When C-site Si near the boundary between SiO2 and polar-face 4H-SiC (in 4H-SiC, 1.1 Å from Si-face SiO2/4H-SiC(0001) interface 1, site coordinated by 4 Si) is calculated with r2SCAN meta-GGA (remark: one site in one model; shallow levels aren't counted), the stable charge across the gap of 4H-SiC is 0.00 e.